- Pt7Co [Fm-3m]: hybrid DFT (HSE06) (remark: doubtful) net moment 0.62 μB/atom
- AgAuGa2Se4 [Aem2]: PET-MAD-S 1.6 (machine-learned potential) volume 25.0 Å³/atom
- C12H28NiP2Se4 [P2_1/c], under an applied pressure of 3 GPa: r2SCAN+rVV10 mean electron mass 2.30 m_e
- Ag2Mn3Ir [Pm]: PBEsol+DMFT calculated band gap 0.00 eV